Computed values

Task: estimate the r2SCAN+rVV10 result for Fm-3m KCl(100) on F-43m ScNiBi(100).
Answer: work of separation per unit area 0.601 J m⁻², shortest nearest-neighbor distance across the interface 2.57 Å and dipole-induced potential shift at the interface -2.47 eV

Task: estimate the r2SCAN+rVV10 result for Ni3C(10-14)/Cu(111), lattice match 3.
Answer: work of separation per unit area 3.44 J m⁻², shortest nearest-neighbor distance across the interface 2.22 Å and contact potential across the interface -0.556 eV

Task: estimate the r2SCAN+rVV10 result for P-3m1 MgI2(0001) on C2/m Ga2O3(100).
Answer: work of separation per unit area 0.255 J m⁻², shortest nearest-neighbor distance across the interface 3.47 Å and dipole-induced potential shift at the interface -0.259 eV

Q: What does r2SCAN+rVV10 give for Ti2AlC(0001)/PbS(111)?
A: The shortest nearest-neighbor distance across the interface is 2.42 Å and the dipole-induced potential shift at the interface is 1.50 eV.

Q: What does r2SCAN+rVV10 give for AuSn(10-11)/ZnP2(001) (remark: this method failed a lab check: work of separation)?
A: The work of separation per unit area is 0.887 J m⁻².

Q: What does r2SCAN+rVV10 give for R-3m NaTlO2(10-14) on Pnnm RuSb2(101)?
A: The work of separation per unit area is 1.29 J m⁻², the shortest nearest-neighbor distance across the interface is 2.06 Å and the dipole-induced potential shift at the interface is -0.861 eV.

Q: What does r2SCAN+rVV10 give for TiO2-terminated cubic perovskite-type SrTiO3(001) covered by W(110) (remark: this method failed a lab check: a work of adhesion's change between two substrates)?
A: The interface separation energy is 2.17 J m⁻², the adhesion work (no more than twice the surface energy of the metal) is 2.17 J m⁻² and the contact angle is 116 °.

Task: estimate the r2SCAN with HSE06 band edges result for Ti5Si3 on AlGaSb2(001) (remark: this method failed a lab check: a barrier's change between two contacts on one III–V crystal; this method failed a lab check: a barrier's change between two nitrides or other such compounds on Si or Ge).
Answer: ΦBn 0.569 eV and ΦBp 0.279 eV

Task: estimate the r2SCAN+rVV10 result for Cmcm FeAl6(100) on R3m MoS2(0001), fit 2.
Answer: shortest nearest-neighbor distance across the interface 2.50 Å and dipole-induced potential shift at the interface -0.733 eV

Q: What does HSE06 with spin–orbit coupling give for the Ga0.75In0.25As/Ga0.5625In0.4375As heterojunction on GaAs(001)?
A: The conduction band offset of Ga0.5625In0.4375As with respect to Ga0.75In0.25As is -0.116 eV, the valence band offset of Ga0.75In0.25As with respect to Ga0.5625In0.4375As is -0.0488 eV, the computed bandgap of Ga0.75In0.25As is 0.950 eV and the computed bandgap of Ga0.5625In0.4375As is 0.784 eV.

Q: What does HSE06 with spin–orbit coupling give for the In0.6875Al0.0625Ga0.25As/In0.5Al0.375Ga0.125As heterojunction on InP(001)?
A: The conduction band offset of In0.5Al0.375Ga0.125As with respect to In0.6875Al0.0625Ga0.25As is 0.380 eV, the valence band offset of In0.6875Al0.0625Ga0.25As with respect to In0.5Al0.375Ga0.125As is 0.217 eV, the computed bandgap of In0.6875Al0.0625Ga0.25As is 0.578 eV and the computed bandgap of In0.5Al0.375Ga0.125As is 1.18 eV.

Task: estimate the r2SCAN+rVV10 with HSE06 band edges result for a PtTe(0001)/SrCl2(110) stack (remark: this method failed a lab check: a barrier's change between two metals on one substrate).
Answer: ΦBn 4.06 eV and ΦBp 2.59 eV

Q: What does r2SCAN+rVV10 give for Pnnm CaCl2(010) on Pm-3m BaSnO3(100)?
A: The work of separation per unit area is 1.03 J m⁻², the shortest nearest-neighbor distance across the interface is 2.42 Å and the dipole-induced potential shift at the interface is 2.27 eV.

Task: estimate the r²SCAN result for Hf3Ru on an amorphous ZrO2 substrate (remark: a learned potential made the glass).
Answer: vacuum WF of the gate electrode with the dielectric removed 3.65 eV and work per unit area to separate the interface without relaxation 3.98 J m⁻²

Q: What does r2SCAN+rVV10 give for Sb2Se3(100)/Ge(110)?
A: The work of separation per unit area is 0.777 J m⁻², the shortest nearest-neighbor distance across the interface is 2.40 Å and the dipole-induced potential shift at the interface is -0.306 eV.

Task: estimate the r2SCAN+rVV10 with HSE06 band edges result for Ge(100)/CaZrO3(010).
Answer: valence band offset of Ge with respect to CaZrO3 3.70 eV and conduction band offset of Ge with respect to CaZrO3 -1.26 eV

Q: What does r2SCAN+rVV10 give for bilayer MnBi2Se4?
A: The out-of-plane interlayer stiffness is 36.6 GPa/nm, the in-plane interlayer spring constant per unit area (k∥) is 15.2 GPa/nm and the interlayer distance between facing atomic planes is 2.89 Å.

Task: estimate the r2SCAN+rVV10 result for ScAlN2(110) [wurtzite (10-10)]/InAs(110).
Answer: work of separation per unit area 0.834 J m⁻², shortest nearest-neighbor distance across the interface 1.98 Å and dipole-induced potential shift at the interface -1.95 eV

Q: What does r2SCAN+rVV10 with HSE06 band edges give for an Ag(110)/LiZnP(110) stack, lattice match 2 (remark: this method failed a lab check: a barrier's change between two metals on one substrate)?
A: The ΦBn is 1.02 eV and the ΦBp is 0.831 eV.

Q: What does r2SCAN+rVV10 give for TaO2(100)/AgScSe2(10-10)?
A: The shortest nearest-neighbor distance across the interface is 1.96 Å and the dipole-induced potential shift at the interface is -0.0798 eV.

Task: estimate the r2SCAN+rVV10 result for Dy(0001)/LaPt2(111).
Answer: work of separation per unit area 2.92 J m⁻², shortest nearest-neighbor distance across the interface 2.71 Å and contact potential across the interface -0.509 eV

Task: estimate the r2SCAN+rVV10 result for HoMg(110)/AlGaN2(100) [wurtzite (11-20)], lattice match 2 (remark: this method failed a lab check: work of separation).
Answer: work of separation per unit area 2.52 J m⁻²

Task: estimate the HSE06 with spin–orbit coupling result for the ZnSe/ZnTe heterojunction on CdS(001).
Answer: conduction band offset of ZnTe with respect to ZnSe 0.868 eV, valence band offset of ZnSe with respect to ZnTe -0.901 eV, computed bandgap of ZnSe 2.05 eV and computed bandgap of ZnTe 2.02 eV
Experiment gives the interface of ZnTe with ZnSe a valence band offset of 0.98 eV (in size).

Task: estimate the r2SCAN+rVV10 result for Sn(110)/Ir3Si(110).
Answer: work of separation per unit area 3.67 J m⁻², shortest nearest-neighbor distance across the interface 2.58 Å and contact potential across the interface -0.784 eV

Task: estimate the HSE06 with spin–orbit coupling result for the MgTe0.125S0.875/ZnSe heterojunction on GaAs(001).
Answer: conduction band offset of ZnSe with respect to MgTe0.125S0.875 -0.494 eV, valence band offset of MgTe0.125S0.875 with respect to ZnSe -0.588 eV, computed bandgap of MgTe0.125S0.875 3.40 eV and computed bandgap of ZnSe 2.32 eV

Q: What does r2SCAN+rVV10 with HSE06 band edges give for ScTaO4(110)/AlInAs2(100) [zincblende (110)], lattice match 2?
A: The valence band offset of ScTaO4 with respect to AlInAs2 is -3.72 eV and the conduction band offset of ScTaO4 with respect to AlInAs2 is 0.670 eV.

Task: estimate the r2SCAN+rVV10 result for P-3m1 HfSe2(0001) on C2/c Bi2Ti4O11(201), fit 2.
Answer: work of separation per unit area 0.557 J m⁻², shortest nearest-neighbor distance across the interface 1.96 Å and dipole-induced potential shift at the interface 0.758 eV

Task: estimate the r2SCAN+rVV10 result for FeNi(101)/Mg(0001).
Answer: work of separation per unit area 2.66 J m⁻², shortest nearest-neighbor distance across the interface 2.51 Å and contact potential across the interface 1.20 eV

Task: estimate the r²SCAN result for Hf3Pd2In3 (P-62m).
Answer: B0 125 GPa

Task: estimate the r2SCAN+rVV10 result for SrSn(010)/TiAlN2(001) [rock salt (100)].
Answer: work of separation per unit area 0.840 J m⁻², shortest nearest-neighbor distance across the interface 2.78 Å and contact potential across the interface 0.407 eV

Task: estimate the r2SCAN+rVV10 with HSE06 band edges result for Mo0.5W0.5Te2 on HfNBr (remark: this method failed a lab check: barrier for holes).
Answer: valence band offset of HfNBr with respect to Mo0.5W0.5Te2 -2.14 eV

Task: estimate the r2SCAN+rVV10 with HSE06 band edges result for SiO2(100) [P4_12_12]/BaSe(100).
Answer: valence band offset of SiO2 with respect to BaSe -3.02 eV and conduction band offset of SiO2 with respect to BaSe 1.87 eV